First-principles data

At the rVV10 level, TiTeSe$_{2}$S$_{2}$ in P$\bar{1}$ ((100) biaxial strain, ε$_{∥}$ = +3.6%, ε$_{⊥}$ = 0) shows a calculated band gap of 0.24 eV.

At the HSE06 level, Sc$_{3}$GeS$_{2}$ in P$\bar{3}$m1 shows a calculated band gap of 0.00 eV.